Calculated properties

crystal; symmetry; case; theory; remark; result
C18H12N2Se2; P-1; -; rVV10; doubtful; cell parameter a 3.655 Å
Ir3Co4; R3m; -1% uniaxial strain along [1-100]; DFT-PBEsol; -; "cell parameter a 2.604 Å; unit cell dimension c 43.38 Å; calculated density 15.78 g/cm³; average nearest-neighbor distance ⟨dNN⟩ 2.509 Å; shortest bond length from Co to its first coordination sphere 2.435 Å; longest Co bond length in the first coordination shell 2.630 Å"